As measured, unstrained LaAlO3 (perovskite, R-3c) has a band gap of 5.6 eV. Within HSE12s, rhombohedral LaAlO3 (space group R-3c) (+1.5% shear strain between [0001] and [11-20]) is found to have a calculated energy gap of 5.32 eV.
CuIr2LiO6 (space group R3) (on the lattice of LiIr2AgO6) was studied in DFT (PBEsol), where its calculated energy gap equals 0.00 eV.
Ag3Pt (space group P63/mmc) (started as P63/mmc) was studied in HSE12+SOC, where its calculated energy gap equals 0.00 eV.
Mo8Cr (space group I4/mmm) (+2% biaxial strain in the (001) plane, other dimensions held) was studied in HSE12s, where its calculated energy gap equals 0.00 eV.
Within evGW@r2SCAN, Mo3O12W (space group Cm) (+3% biaxial strain in the (001) plane, other dimensions held) is found to have a calculated energy gap of 4.30 eV.
Within SOGGA, Hg2S3TeZn2 (space group R3m) (-0.5% biaxial strain in the (11-20) plane) is found to have a calculated energy gap of 0.00 eV.
Within optB88-vdW, V8N (space group P42/mnm) is found to have a calculated energy gap of 0.00 eV.
Within HSE06+D3(BJ), HfSe6Sn2 (space group C2/m) is found to have a calculated energy gap of 0.77 eV.
Br6Ni2Zn (space group P-31m) was studied in r2SCAN+rVV10, where its calculated energy gap equals 1.88 eV.
Within HSEsol, AsGaInSb (space group Pmmn) (on the lattice of InAlAsSb) is found to have a calculated energy gap of 0.00 eV.
CaIrSn2 (space group Cmcm) was studied in DFT-LDA, where its calculated energy gap equals 0.00 eV.
Within DD-PBE0+SOC, Cu3K2RbSb2 (space group R-3m) (on the lattice of RbK2Cu3As2) is found to have a calculated energy gap of 1.59 eV.